Computed values

| Compound | System | Theory | Remark | Formation energy of the most favorable site in the 0 charge state [eV] |
|---|---|---|---|---|
| oxygen vacancy, low-density amorphous InGaZnO4, 5.24 g/cc | model 3 (168 atoms/cell), Fermi level at EC, reservoir ½O2 | HSE06 | a learned potential made the glass; not checked against measurements | 2.16 |